First-principles data

HfZrSi$_{2}$O$_{8}$ (space group #82)
functional: HSE06@PBE
calculated minimum direct band gap: 6.609 eV

Li2TaNbO6 (space group I4mm), -0.75% biaxial strain in the (001) plane
functional: DFT (PBE)
calculated minimum direct band gap: 2.043 eV